Computed values

r²SCAN+rVV10 gives an F atom (bonded to 2 Zr of the surface) of reacted hexafluorobutadiene (split into C4F4 (on O and Zr) and 2 × F (on Zr)) on clean monoclinic ZrO2(-111) surface (coverage 0.75 per nm²) (remark: other products may be lower) a shortest bond length F-Zr (to the surface) of 2.10 Å, a longest bond length F-Zr (to the surface) of 2.46 Å and a height above the adsorbate-free surface's top heavy atom of 0.2 Å.